Relaxed structures from a DFT study of interstitial H at the coincidence interface of RuAl(110) with O-terminated α-quartz SiO2(0001)

They can include metastable forms and reference structures, such as a clean host or a free molecule. Learned potentials proposed many of the starting structures, and made any amorphous part.

A periodic cell (Al66HO72Ru66Si30), relaxed in r2SCAN with the first 38 atoms held:
235
Lattice="0 8.4365 0 -14.9137 0 0 -0.4803 -0.4658 24.4985" pbc="T T T"
Si -7.204 1.386 21.048
Si -12.244 1.448 21.085
Si -4.684 5.603 21.059
Si -9.737 5.685 21.062
Si -2.287 1.564 21.209
Si -14.626 5.866 21.15
O -5.94 1.934 21.897
O -3.353 5.96 21.913
O -13.342 0.714 22.037
O -10.944 1.733 22.004
O -10.786 4.905 22.041
O -5.75 5.009 22.131
O -13.321 6.007 22.081
O -8.534 6.11 22.073
O -8.107 0.61 22.187
O -1.005 1.626 22.215
O -3.445 1.168 22.319
O -0.766 5.387 22.341
Al -2.356 5.418 23.339
Al -5.171 1.172 23.378
Al -14.395 1.254 23.397
Ru -10.044 3.383 23.498
Ru -6.549 3.363 23.513
Al -11.093 0.989 23.643
Al -8.234 5.227 23.639
Al -11.251 5.661 23.627
Ru -9.485 7.542 23.556
Ru -12.856 7.611 23.581
Ru -3.693 7.573 23.608
Al -8.305 1.555 23.715
Ru -0.801 3.388 23.709
Al -14.129 5.356 23.68
Ru -6.838 7.683 23.672
Al -2.236 1.227 23.808
Ru -3.743 3.349 23.796
Al -5.337 5.646 23.759
Ru -0.823 7.485 23.801
Ru -12.723 3.238 23.884
Ru -6.243 1.723 1.103
Ru -12.248 1.821 1.052
Ru -3.243 5.916 1.111
Ru -9.246 5.964 1.139
Ru -0.344 6.016 1.143
Ru -9.266 1.732 1.182
Ru -0.246 1.706 1.196
Ru -3.339 1.767 1.184
Al -7.771 3.846 1.161
Al -4.845 3.873 1.242
Ru -12.219 5.933 1.178
Ru -6.305 5.971 1.178
Al -10.742 8.054 1.159
Al -4.76 8.06 1.197
Al -1.74 3.826 1.289
Al -13.82 3.901 1.319
Al -10.639 3.881 1.311
Al -13.65 8.067 1.259
Al -7.782 8.074 1.257
Al -1.866 8.111 1.275
Al -13.693 1.737 3.321
Al -7.739 1.729 3.289
Al -1.795 1.737 3.298
Al -10.757 1.752 3.312
Al -4.816 1.752 3.307
Ru -9.224 3.837 3.338
Ru -3.29 3.845 3.302
Ru -12.238 3.853 3.334
Ru -6.294 3.867 3.283
Al -13.732 5.967 3.313
Al -10.727 5.952 3.314
Al -7.791 5.977 3.308
Al -4.755 5.956 3.269
Al -1.801 5.966 3.307
Ru -12.209 8.065 3.31
Ru -9.267 8.078 3.308
Ru -6.262 8.062 3.317
Ru -3.31 8.076 3.309
Ru -0.297 8.071 3.299
Ru -0.305 3.849 3.37
Ru -6.273 1.75 5.432
Ru -0.294 1.75 5.423
Ru -3.296 1.751 5.399
Al -10.789 3.848 5.406
Al -7.714 3.862 5.405
Al -4.78 3.863 5.363
Al -1.825 3.855 5.428
Ru -6.257 5.974 5.397
Ru -3.279 5.976 5.402
Ru -0.318 5.963 5.429
Al -13.762 8.064 5.396
Al -10.706 8.073 5.415
Al -7.787 8.08 5.415
Al -4.771 8.084 5.426
Al -1.785 8.086 5.385
Ru -12.24 1.71 5.462
Ru -9.248 1.765 5.461
Al -13.684 3.857 5.457
Ru -9.258 5.941 5.453
Ru -12.235 5.979 5.459
Al -10.778 1.729 7.547
Al -13.733 1.778 7.547
Al -1.807 1.773 7.474
Ru -9.249 3.835 7.521
Ru -6.253 3.839 7.54
Ru -3.347 3.878 7.502
Ru -0.31 3.862 7.506
Al -13.768 5.931 7.519
Al -10.762 5.953 7.533
Al -7.731 6.013 7.452
Al -4.75 6.007 7.472
Ru -12.28 8.057 7.548
Ru -6.273 8.112 7.515
Ru -3.218 8.094 7.497
Al -7.736 1.729 7.559
Al -4.745 1.76 7.558
Al -1.804 5.98 7.563
Ru -0.277 8.08 7.581
Ru -12.163 3.837 7.703
Ru -9.33 8.077 7.654
Al -4.707 8.212 9.445
Ru -7.82 4.022 9.523
Al -1.85 3.969 9.452
Al -13.942 3.856 9.623
Ru -6.236 6.001 9.587
Ru -9.197 6.077 9.595
Ru -9.275 1.678 9.651
Ru -0.359 1.732 9.659
Al -4.749 3.852 9.675
Ru -12.324 5.859 9.679
Ru -13.618 8.049 9.679
Al -1.799 8.038 9.683
Ru -11.035 8.09 9.74
Al -7.579 8.144 9.656
Ru -12.283 1.805 9.83
Ru -6.249 1.819 9.836
Ru -3.145 1.794 9.774
Ru -10.385 3.898 9.817
Ru -3.39 6.032 9.765
Ru -0.307 5.982 9.788
H -6.448 1.525 11.498
Al -7.925 2.686 11.52
Ru -12.237 3.578 11.456
Ru -9.278 7.785 11.472
Al -10.839 5.897 11.642
Al -4.913 6.655 11.602
Al -1.505 2.557 11.709
Al -1.973 5.654 11.732
Al -7.599 5.837 11.749
Al -14.071 1.102 11.781
Al -4.51 1.501 11.758
Al -10.529 1.743 11.928
Al -13.623 6.26 11.924
O -4.734 -0.122 12.643
O -2.264 3.969 12.658
O -7.577 4.241 12.681
O -13.557 4.608 12.835
O -14.479 8.004 12.794
O -6.343 6.56 12.948
O -10.46 0.318 13.036
O -14.938 2.348 12.974
O -9.067 2.393 12.957
O -11.987 6.604 12.968
O -4.502 2.587 13.126
O -1.808 6.627 13.159
Si -3.449 3.587 13.772
Si -0.82 7.663 13.839
Si -5.776 7.824 13.822
Si -14.08 3.466 13.86
Si -8.457 3.58 13.892
Si -11.273 7.705 13.946
O -6.846 0.488 14.32
O -1.685 0.515 14.347
O -4.191 4.915 14.328
O -9.581 4.533 14.521
O -12.927 2.683 14.724
O -12.377 0.105 14.774
O -14.98 4.308 14.909
O -2.688 2.881 15.009
O -7.494 2.966 15.024
O -10.251 7.001 14.999
O -15.031 6.998 15.137
O -4.99 7.272 15.116
Si -12.341 1.469 15.639
Si -7.089 1.502 15.587
Si -2.093 1.5 15.571
Si -4.478 5.824 15.639
Si -9.659 5.672 15.685
Si -14.653 5.601 15.829
O -10.818 1.75 16.131
O -13.084 5.659 16.207
O -8.159 5.88 16.249
O -5.721 1.65 16.413
O -0.765 1.858 16.399
O -3.098 6.024 16.441
O -8.306 0.977 16.508
O -3.187 0.857 16.575
O -5.627 5.192 16.596
O -10.616 5.165 16.88
O -13.23 1.209 16.959
Si -9.717 1.297 17.249
O -0.597 5.431 17.176
Si -7.052 5.409 17.348
Si -4.549 1.133 17.399
Si -12.105 5.412 17.466
Si -14.705 1.375 17.578
Si -2.132 5.54 17.635
O -10.146 -0.063 18.015
O -4.979 -0.254 18.088
O -7.486 4.035 18.082
O -2.588 4.084 18.132
O -15.257 -0.013 18.187
O -9.571 2.501 18.316
O -12.603 4.105 18.269
O -6.968 6.565 18.469
O -12.11 6.688 18.457
O -4.347 2.229 18.573
O -14.662 2.489 18.742
O -2.185 6.614 18.841
Si -8.58 3.473 19.151
Si -6.012 7.634 19.201
Si -11.114 7.755 19.162
Si -3.543 3.442 19.252
Si -13.637 3.558 19.384
Si -1.221 7.787 19.38
O -6.885 0.4 19.809
O -11.974 0.524 19.791
O -4.535 4.564 19.826
O -9.355 4.715 19.819
O -14.516 4.763 19.994
O -2.169 0.459 20.058
O -7.92 2.655 20.361
O -10.301 7.031 20.351
O -5.203 6.984 20.416
O -2.627 2.959 20.501
O -15.125 7.245 20.51
O -12.82 2.869 20.579

A periodic cell (Al66HO72Ru66Si30), relaxed in r2SCAN with the first 38 atoms held:
235
Lattice="0 8.4365 0 -14.9137 0 0 -0.4803 -0.4658 24.4985" pbc="T T T"
Si -7.204 1.386 21.048
Si -12.244 1.448 21.085
Si -4.684 5.603 21.059
Si -9.737 5.685 21.062
Si -2.287 1.564 21.209
Si -14.626 5.866 21.15
O -5.94 1.934 21.897
O -3.353 5.96 21.913
O -13.342 0.714 22.037
O -10.944 1.733 22.004
O -10.786 4.905 22.041
O -5.75 5.009 22.131
O -13.321 6.007 22.081
O -8.534 6.11 22.073
O -8.107 0.61 22.187
O -1.005 1.626 22.215
O -3.445 1.168 22.319
O -0.766 5.387 22.341
Al -2.356 5.418 23.339
Al -5.171 1.172 23.378
Al -14.395 1.254 23.397
Ru -10.044 3.383 23.498
Ru -6.549 3.363 23.513
Al -11.093 0.989 23.643
Al -8.234 5.227 23.639
Al -11.251 5.661 23.627
Ru -9.485 7.542 23.556
Ru -12.856 7.611 23.581
Ru -3.693 7.573 23.608
Al -8.305 1.555 23.715
Ru -0.801 3.388 23.709
Al -14.129 5.356 23.68
Ru -6.838 7.683 23.672
Al -2.236 1.227 23.808
Ru -3.743 3.349 23.796
Al -5.337 5.646 23.759
Ru -0.823 7.485 23.801
Ru -12.723 3.238 23.884
Ru -6.245 1.719 1.102
Ru -12.25 1.819 1.053
Ru -3.242 5.914 1.111
Ru -9.249 5.962 1.139
Ru -0.347 6.014 1.144
Ru -9.267 1.73 1.182
Ru -0.246 1.703 1.198
Ru -3.34 1.763 1.183
Al -7.774 3.844 1.161
Al -4.844 3.871 1.24
Ru -12.221 5.931 1.179
Ru -6.305 5.969 1.177
Al -10.745 8.053 1.159
Al -4.761 8.057 1.198
Al -1.741 3.822 1.29
Al -13.821 3.899 1.32
Al -10.642 3.879 1.311
Al -13.651 8.064 1.261
Al -7.784 8.071 1.256
Al -1.866 8.109 1.275
Al -13.691 1.731 3.327
Al -10.766 1.746 3.313
Al -7.744 1.725 3.29
Al -4.819 1.746 3.303
Al -1.796 1.732 3.297
Ru -12.242 3.848 3.336
Ru -9.231 3.829 3.337
Ru -3.291 3.84 3.303
Ru -6.293 3.86 3.277
Al -10.731 5.946 3.317
Al -13.734 5.962 3.316
Al -7.797 5.969 3.304
Al -4.755 5.95 3.267
Al -1.802 5.96 3.312
Ru -12.211 8.058 3.314
Ru -9.272 8.073 3.308
Ru -6.267 8.056 3.315
Ru -3.31 8.071 3.31
Ru -0.299 8.065 3.301
Ru -0.308 3.843 3.372
Ru -6.276 1.74 5.424
Ru -3.302 1.741 5.393
Ru -0.295 1.74 5.422
Al -10.801 3.843 5.403
Al -1.826 3.848 5.434
Al -7.712 3.851 5.387
Al -4.785 3.856 5.364
Ru -6.264 5.968 5.387
Ru -3.284 5.968 5.404
Ru -0.318 5.954 5.437
Al -13.764 8.057 5.4
Al -10.708 8.061 5.422
Al -7.794 8.073 5.414
Al -4.776 8.075 5.425
Al -1.786 8.075 5.387
Ru -12.239 1.7 5.481
Ru -9.262 1.755 5.463
Al -13.692 3.846 5.459
Ru -9.261 5.935 5.454
Ru -12.241 5.972 5.466
Al -7.745 1.711 7.537
Al -4.752 1.748 7.541
Al -1.819 1.763 7.453
Ru -9.229 3.833 7.476
Ru -6.277 3.846 7.535
Ru -0.311 3.846 7.522
Ru -3.358 3.869 7.502
Al -13.772 5.919 7.53
Al -10.758 5.949 7.544
Al -7.738 6.003 7.463
Al -4.763 5.996 7.463
Ru -12.28 8.056 7.549
Ru -6.286 8.093 7.508
Ru -3.223 8.079 7.496
Al -10.778 1.727 7.593
Al -13.747 1.769 7.569
Al -1.807 5.964 7.565
Ru -0.277 8.068 7.588
Ru -12.172 3.833 7.694
Ru -9.327 8.069 7.674
Al -4.721 8.206 9.435
Ru -7.86 3.947 9.537
Al -1.866 3.972 9.457
Ru -9.198 6.038 9.623
Ru -6.244 5.969 9.58
Ru -9.236 1.659 9.688
Ru -0.435 1.711 9.669
Ru -6.247 1.808 9.724
Al -13.948 3.82 9.669
Al -4.764 3.837 9.673
Ru -10.415 3.856 9.717
Ru -12.324 5.843 9.677
Ru -13.62 8.027 9.677
Ru -11.018 8.047 9.744
Al -1.812 8.001 9.683
Al -7.557 8.116 9.706
Ru -3.149 1.786 9.758
Ru -3.413 6.022 9.764
Ru -0.311 5.961 9.792
Ru -12.339 1.768 9.861
Ru -12.081 3.613 11.488
Ru -9.31 7.766 11.486
Al -7.7 2.49 11.562
Al -4.944 6.677 11.595
Al -4.719 1.541 11.703
Al -1.475 2.599 11.735
Al -1.993 5.659 11.731
Al -10.841 5.815 11.724
Al -7.591 5.815 11.729
Al -14.09 1.102 11.764
Al -13.624 6.282 11.931
Al -10.438 1.783 11.974
O -4.783 -0.1 12.617
O -7.513 4.227 12.64
O -2.285 3.969 12.665
H -11.026 4.147 12.667
O -13.577 4.639 12.818
O -14.499 8.014 12.786
O -6.371 6.567 12.947
O -8.934 2.338 12.973
O -14.919 2.369 12.96
O -12.025 6.663 12.954
O -10.454 0.339 13.05
O -4.531 2.592 13.09
O -1.821 6.63 13.157
Si -14.07 3.498 13.849
Si -3.484 3.576 13.763
Si -0.833 7.668 13.834
Si -5.794 7.83 13.816
Si -8.368 3.579 13.868
Si -11.285 7.725 13.944
O -6.855 0.488 14.337
O -1.691 0.524 14.339
O -4.216 4.906 14.325
O -9.482 4.524 14.525
O -12.925 2.704 14.712
O -12.378 0.126 14.783
O -14.986 4.317 14.903
O -2.729 2.864 15.001
O -7.402 2.991 15.015
O -10.266 6.977 14.971
O -15.04 7.005 15.132
O -4.983 7.275 15.094
Si -12.345 1.496 15.638
Si -7.071 1.518 15.595
Si -2.104 1.499 15.569
Si -4.488 5.827 15.63
Si -9.644 5.667 15.672
Si -14.66 5.609 15.824
O -10.823 1.771 16.136
O -13.091 5.667 16.202
O -8.169 5.926 16.277
O -5.705 1.635 16.427
O -0.776 1.871 16.393
O -3.104 6.018 16.43
O -8.308 1.025 16.506
O -3.176 0.842 16.588
O -5.637 5.211 16.596
O -10.622 5.142 16.845
O -13.238 1.237 16.955
Si -9.721 1.318 17.25
O -0.603 5.435 17.171
Si -4.537 1.12 17.412
Si -7.059 5.42 17.355
Si -12.099 5.409 17.451
Si -14.715 1.39 17.572
Si -2.138 5.543 17.629
O -10.14 -0.05 18.011
O -4.97 -0.266 18.098
O -7.495 4.037 18.072
O -2.591 4.088 18.133
O -15.258 -0.002 18.183
O -9.585 2.509 18.331
O -12.604 4.109 18.262
O -12.087 6.686 18.441
O -6.964 6.555 18.497
O -4.336 2.22 18.584
O -14.672 2.502 18.739
O -2.188 6.623 18.83
Si -8.58 3.476 19.151
Si -6.008 7.633 19.212
Si -11.105 7.758 19.156
Si -3.541 3.443 19.255
Si -13.636 3.561 19.378
Si -1.221 7.791 19.374
O -6.882 0.402 19.81
O -11.972 0.519 19.793
O -4.536 4.565 19.826
O -9.352 4.719 19.82
O -14.512 4.765 19.994
O -2.167 0.461 20.058
O -10.296 7.033 20.348
O -7.914 2.658 20.359
O -5.198 6.991 20.431
O -2.625 2.963 20.506
O -15.128 7.243 20.505
O -12.82 2.866 20.571

A periodic cell (Al66HO72Ru66Si30), relaxed in r2SCAN with the first 38 atoms held:
235
Lattice="0 8.4365 0 -14.9137 0 0 -0.4803 -0.4658 24.4985" pbc="T T T"
Si -7.204 1.386 21.048
Si -12.244 1.448 21.085
Si -4.684 5.603 21.059
Si -9.737 5.685 21.062
Si -2.287 1.564 21.209
Si -14.626 5.866 21.15
O -5.94 1.934 21.897
O -3.353 5.96 21.913
O -13.342 0.714 22.037
O -10.944 1.733 22.004
O -10.786 4.905 22.041
O -5.75 5.009 22.131
O -13.321 6.007 22.081
O -8.534 6.11 22.073
O -8.107 0.61 22.187
O -1.005 1.626 22.215
O -3.445 1.168 22.319
O -0.766 5.387 22.341
Al -2.356 5.418 23.339
Al -5.171 1.172 23.378
Al -14.395 1.254 23.397
Ru -10.044 3.383 23.498
Ru -6.549 3.363 23.513
Al -11.093 0.989 23.643
Al -8.234 5.227 23.639
Al -11.251 5.661 23.627
Ru -9.485 7.542 23.556
Ru -12.856 7.611 23.581
Ru -3.693 7.573 23.608
Al -8.305 1.555 23.715
Ru -0.801 3.388 23.709
Al -14.129 5.356 23.68
Ru -6.838 7.683 23.672
Al -2.236 1.227 23.808
Ru -3.743 3.349 23.796
Al -5.337 5.646 23.759
Ru -0.823 7.485 23.801
Ru -12.723 3.238 23.884
Ru -6.236 1.712 1.103
Ru -12.242 1.813 1.054
Ru -3.236 5.905 1.109
Ru -9.24 5.953 1.139
Ru -0.337 6.006 1.145
Ru -9.256 1.722 1.182
Ru -0.24 1.697 1.196
Ru -3.334 1.756 1.187
Al -7.761 3.838 1.163
Al -4.837 3.862 1.247
Ru -12.211 5.923 1.179
Ru -6.296 5.959 1.181
Al -10.732 8.047 1.156
Al -4.752 8.05 1.202
Al -1.738 3.814 1.295
Al -13.811 3.891 1.321
Al -10.63 3.869 1.314
Al -13.644 8.057 1.26
Al -7.773 8.061 1.257
Al -1.858 8.101 1.277
Al -13.684 1.719 3.324
Al -10.743 1.732 3.306
Al -7.722 1.707 3.289
Al -4.796 1.73 3.316
Al -1.783 1.717 3.305
Ru -12.219 3.834 3.338
Ru -9.205 3.814 3.344
Ru -6.28 3.844 3.294
Ru -3.281 3.824 3.316
Al -13.713 5.947 3.317
Al -10.707 5.931 3.32
Al -4.738 5.935 3.271
Al -1.787 5.945 3.306
Al -7.781 5.956 3.305
Ru -12.191 8.044 3.306
Ru -6.249 8.041 3.321
Ru -9.251 8.058 3.309
Ru -3.294 8.054 3.314
Ru -0.283 8.052 3.303
Ru -0.291 3.828 3.369
Ru -6.253 1.718 5.433
Ru -3.273 1.727 5.42
Ru -0.277 1.716 5.436
Al -10.746 3.822 5.42
Al -7.694 3.828 5.435
Al -4.779 3.83 5.399
Al -1.798 3.82 5.43
Ru -6.244 5.945 5.389
Ru -3.254 5.936 5.406
Ru -0.296 5.935 5.425
Al -13.719 8.035 5.382
Al -10.682 8.042 5.415
Al -7.773 8.048 5.42
Al -4.742 8.052 5.423
Al -1.777 8.055 5.397
Ru -12.214 1.69 5.451
Ru -9.227 1.738 5.451
Al -13.666 3.829 5.456
Ru -12.2 5.946 5.465
Ru -9.224 5.909 5.466
Al -4.734 5.954 7.443
Al -13.691 1.746 7.54
Al -10.748 1.694 7.522
Al -7.715 1.688 7.529
Al -1.794 1.717 7.526
Ru -3.311 3.825 7.525
Ru -0.293 3.826 7.508
Al -13.736 5.885 7.513
Al -7.687 5.967 7.496
Ru -0.217 8.037 7.534
Ru -6.245 8.059 7.501
Ru -3.215 8.053 7.518
Al -4.729 1.715 7.551
Ru -9.182 3.812 7.594
Ru -6.27 3.819 7.604
Al -10.696 5.92 7.553
Al -1.779 5.94 7.572
Ru -12.251 8.017 7.551
Ru -12.111 3.806 7.679
Ru -9.301 8.04 7.652
Al -1.832 3.887 9.461
Al -1.649 7.994 9.542
Al -4.764 8.132 9.469
Ru -9.259 1.64 9.604
Ru -0.293 1.712 9.648
Al -13.868 3.805 9.585
Ru -12.273 5.83 9.639
Ru -6.119 5.886 9.609
Ru -9.096 6.006 9.649
Al -7.541 8.052 9.633
Ru -6.214 1.759 9.738
Al -4.673 3.735 9.651
Ru -7.832 3.853 9.701
Ru -13.576 8.021 9.692
Ru -12.23 1.753 9.806
Ru -10.373 3.854 9.839
Ru -0.258 5.902 9.809
Ru -3.383 6.045 9.823
Ru -10.997 8.028 9.77
Ru -3.126 1.605 10.001
H -4.756 5.505 10.795
Al -7.799 1.85 11.55
Ru -12.198 3.544 11.458
Ru -9.27 7.895 11.455
Al -10.795 5.91 11.625
Al -1.829 5.618 11.694
Al -7.46 5.915 11.741
Al -3.315 7.912 11.704
Al -14.041 1.171 11.772
Al -4.82 1.738 11.799
Al -1.521 2.563 11.752
Al -13.546 6.063 11.84
Al -10.472 1.831 11.983
O -2.24 4.09 12.697
O -14.559 -0.209 12.834
O -4.665 0.098 12.779
O -7.452 4.546 12.818
O -2.068 7.082 12.834
O -8.9 2.45 12.9
O -13.461 4.562 12.907
O -11.997 6.645 12.901
O -6.904 7.124 12.886
O -14.977 2.409 12.956
O -10.473 0.402 13.074
O -4.603 2.859 13.098
Si -5.905 7.994 13.748
Si -8.371 3.718 13.803
Si -3.488 3.748 13.774
Si -0.913 7.849 13.754
Si -14.089 3.445 13.887
Si -11.3 7.735 13.91
O -6.745 0.834 14.293
O -4.143 5.107 14.326
O -1.77 0.63 14.388
O -9.644 4.54 14.398
O -12.974 2.636 14.749
O -12.425 0.071 14.775
O -15.019 4.262 14.919
O -0.392 6.864 14.905
O -10.283 7.005 14.94
O -2.773 2.983 15.009
O -7.546 3.158 15.082
O -5.224 7.316 15.053
Si -2.197 1.614 15.608
Si -7.118 1.699 15.614
Si -9.751 5.634 15.598
Si -4.618 5.937 15.628
Si -12.401 1.42 15.662
Si -14.798 5.613 15.773
O -10.9 1.722 16.181
O -13.258 5.804 16.211
O -8.304 5.847 16.279
O -8.347 1.06 16.458
O -5.811 1.815 16.544
O -0.875 1.93 16.464
O -5.741 5.211 16.541
O -3.29 6.175 16.52
O -3.305 0.935 16.559
O -10.788 5.12 16.728
O -13.341 1.154 16.944
O -0.773 5.494 17.097
Si -9.743 1.304 17.249
Si -7.149 5.402 17.327
Si -4.638 1.176 17.438
Si -12.217 5.442 17.402
Si -14.794 1.369 17.594
Si -2.284 5.585 17.628
O -5.064 -0.251 18.044
O -10.13 -0.071 18.019
O -7.518 4.019 18.083
O -2.703 4.096 18.075
O -0.452 -0.033 18.155
O -12.731 4.123 18.186
O -9.612 2.495 18.336
O -12.104 6.679 18.437
O -7.031 6.551 18.462
O -4.357 2.174 18.679
O -14.698 2.446 18.79
O -2.247 6.579 18.902
Si -8.603 3.461 19.155
Si -6.059 7.613 19.183
Si -11.112 7.745 19.153
Si -3.555 3.43 19.267
Si -13.666 3.546 19.372
Si -1.267 7.76 19.391
O -6.906 0.383 19.821
O -11.975 0.508 19.797
O -9.368 4.709 19.823
O -4.544 4.538 19.857
O -14.531 4.746 20.008
O -2.193 0.435 20.085
O -7.928 2.651 20.365
O -10.307 7.025 20.351
O -5.212 6.963 20.378
O -12.791 2.87 20.536
O -2.58 2.964 20.481
O -15.123 7.237 20.487

A slab (Al66HO72Ru66Si30, net moment 1.2 μB), relaxed in r2SCAN with the first 38 atoms held:
235
Lattice="0 8.4365 0 -14.9137 0 0 0 0 36.77" pbc="T T F"
Si -7.204 1.386 15.148
Si -12.244 1.448 15.185
Si -4.684 5.603 15.159
Si -9.737 5.685 15.162
Si -14.626 5.866 15.25
Si -2.287 1.564 15.309
O -5.94 1.934 15.997
O -3.353 5.96 16.013
O -13.342 0.714 16.137
O -10.944 1.733 16.104
O -10.786 4.905 16.141
O -5.75 5.009 16.231
O -13.321 6.007 16.181
O -8.534 6.11 16.173
O -8.107 0.61 16.287
O -1.005 1.626 16.315
O -3.445 1.168 16.419
O -0.766 5.387 16.441
Al -2.356 5.418 17.439
Al -5.171 1.172 17.478
Al -14.395 1.254 17.497
Ru -10.044 3.383 17.598
Ru -6.549 3.363 17.613
Al -11.093 0.989 17.743
Al -8.234 5.227 17.739
Al -11.251 5.661 17.727
Ru -9.485 7.542 17.656
Ru -12.856 7.611 17.681
Ru -3.693 7.573 17.708
Al -8.305 1.555 17.815
Ru -0.801 3.388 17.809
Al -14.129 5.356 17.78
Ru -6.838 7.683 17.772
Al -2.236 1.227 17.909
Ru -3.743 3.349 17.896
Al -5.337 5.646 17.859
Ru -0.823 7.485 17.901
Ru -12.723 3.238 17.984
O -13.851 2.837 6.516
O -3.941 2.79 6.52
O -1.363 6.989 6.505
O -8.907 2.72 6.586
O -11.407 6.956 6.597
O -6.419 6.984 6.592
O -14.807 1.983 7.497
O -4.862 2.013 7.595
O -12.311 6.102 7.625
O -2.321 6.217 7.551
O -9.785 1.904 7.669
O -7.321 6.194 7.673
Si -13.894 3.189 8.094
Si -8.885 3.176 8.137
Si -3.903 3.239 8.072
Si -6.386 7.439 8.143
Si -1.37 7.437 8.057
Si -11.425 7.354 8.165
O -2.024 0.366 8.549
O -9.603 4.503 8.648
O -4.53 4.609 8.582
O -12.162 0.229 8.694
O -7.047 0.357 8.651
O -14.597 4.505 8.655
O -2.671 2.876 9.045
O -12.681 2.799 9.082
O -7.62 2.885 9.101
O -10.179 7.028 9.141
O -5.139 7.108 9.112
O -0.158 7.074 9.058
Si -2.125 1.498 9.686
Si -14.579 5.692 9.74
Si -4.608 5.717 9.746
Si -12.166 1.428 9.769
Si -7.103 1.506 9.776
Si -9.632 5.644 9.784
O -10.678 1.659 10.346
O -13.098 5.897 10.349
O -0.686 1.807 10.356
O -8.163 5.87 10.413
O -3.164 5.987 10.425
O -5.651 1.749 10.45
O -3.145 0.978 10.831
O -8.156 1.051 10.916
O -5.642 5.191 10.875
O -13.168 1.053 10.992
O -10.643 5.183 10.966
O -0.664 5.326 10.96
Si -4.582 1.187 11.531
Si -9.639 1.252 11.516
Si -7.1 5.387 11.538
Si -14.644 1.339 11.579
Si -12.116 5.461 11.561
Si -2.138 5.508 11.582
O -5.074 8.215 12.142
O -0.335 0.001 12.245
O -7.546 3.987 12.211
O -2.606 4.081 12.176
O -10.072 8.3 12.213
O -12.646 4.135 12.306
O -9.653 2.457 12.591
O -12.093 6.668 12.632
O -4.419 2.253 12.74
O -14.619 2.487 12.719
O -7.03 6.534 12.672
O -2.111 6.602 12.781
Si -8.616 3.459 13.312
Si -3.534 3.455 13.337
Si -6.039 7.633 13.307
Si -11.106 7.739 13.321
Si -13.642 3.555 13.438
Si -1.216 7.783 13.425
O -6.902 0.408 13.913
O -11.974 0.524 13.895
O -4.506 4.581 13.928
O -9.375 4.741 13.912
O -14.522 4.74 14.098
O -2.161 0.431 14.164
O -7.92 2.687 14.529
O -5.181 6.995 14.503
O -10.321 7.053 14.541
O -12.827 2.853 14.633
O -2.597 2.951 14.567
O -0.221 7.22 14.566
Ru -12.731 1.353 19.649
Ru -6.721 1.248 19.702
Ru -3.725 5.442 19.713
Ru -9.724 5.492 19.737
Ru -0.83 5.542 19.742
Ru -0.732 1.232 19.794
Ru -9.741 1.259 19.776
Ru -3.824 1.292 19.782
Al -8.246 3.376 19.76
Al -5.328 3.401 19.849
Ru -12.698 5.44 19.759
Ru -6.783 5.498 19.777
Al -11.22 7.583 19.754
Al -5.241 7.584 19.803
Al -14.318 3.422 19.93
Al -11.103 3.402 19.914
Al -2.228 3.351 19.894
Al -14.135 7.593 19.855
Al -8.26 7.599 19.858
Al -2.348 7.637 19.88
Al -8.215 1.248 21.875
Al -14.18 1.265 21.913
Al -11.238 1.277 21.893
Al -5.293 1.275 21.91
Al -2.284 1.257 21.893
Ru -12.709 3.38 21.926
Ru -9.695 3.365 21.946
Ru -6.782 3.382 21.896
Ru -3.779 3.368 21.917
Al -14.214 5.49 21.892
Al -11.203 5.477 21.899
Al -8.258 5.503 21.902
Al -5.249 5.475 21.873
Al -2.292 5.491 21.912
Ru -12.691 7.591 21.897
Ru -9.746 7.602 21.912
Ru -6.742 7.587 21.925
Ru -3.793 7.595 21.922
Ru -0.78 7.593 21.91
Ru -0.796 3.373 21.972
Ru -12.714 1.243 24.03
Ru -9.724 1.281 24.022
Ru -6.76 1.263 24.024
Ru -3.775 1.263 24.008
Ru -0.786 1.263 24.007
Al -14.161 3.372 24.037
Al -11.237 3.373 24.027
Al -8.213 3.377 24.049
Al -5.294 3.371 24.001
Al -2.298 3.374 24.033
Ru -12.718 5.5 24.02
Ru -9.728 5.467 24.034
Ru -6.747 5.486 24.011
Ru -3.783 5.487 24.011
Ru -0.783 5.484 24.009
Al -14.221 7.59 24.016
Al -11.208 7.591 24.024
Al -8.265 7.59 24.036
Al -5.261 7.595 24.046
Al -2.27 7.59 24.019
Al -8.236 1.234 26.101
Al -14.233 1.288 26.095
Al -11.215 1.265 26.057
Al -5.256 1.257 26.119
Al -2.273 1.256 26.094
Ru -3.824 3.376 26.087
Ru -0.757 3.376 26.105
Al -14.224 5.462 26.098
Al -11.225 5.488 26.053
Al -8.229 5.516 26.092
Al -5.26 5.492 26.122
Al -2.274 5.492 26.097
Ru -6.754 7.593 26.148
Ru -3.734 7.591 26.133
Ru -9.684 3.376 26.246
Ru -6.811 3.375 26.208
Ru -12.78 7.595 26.218
Ru -0.737 7.591 26.196
Ru -12.623 3.374 26.256
Ru -9.827 7.596 26.253
Al -2.303 3.374 27.979
Ru -12.692 1.338 28.137
Ru -12.683 5.406 28.146
Ru -9.759 1.19 28.185
Al -14.335 3.374 28.242
Al -5.239 3.374 28.181
Ru -9.76 5.549 28.164
Al -8.147 7.586 28.243
Al -5.229 7.591 28.155
Ru -6.747 1.286 28.261
Ru -3.728 1.266 28.309
Ru -0.811 1.251 28.276
Ru -6.757 5.453 28.26
Ru -3.731 5.481 28.315
Ru -0.809 5.495 28.279
Al -2.251 7.591 28.251
Ru -14.091 7.592 28.431
Ru -10.969 3.369 28.48
Ru -8.389 3.367 28.462
Ru -11.518 7.587 28.457
Al -5.248 1.256 30.131
Al -5.261 5.488 30.128
Al -14.143 1.217 30.154
Al -8.253 1.184 30.173
Al -2.233 1.975 30.216
Ru -12.749 3.375 30.208
Al -2.227 4.768 30.215
Al -14.136 5.534 30.155
Al -8.299 5.506 30.19
Al -11.265 1.225 30.256
Al -11.223 5.505 30.268
Ru -9.692 7.584 30.257
H -8.562 8.296 31.386
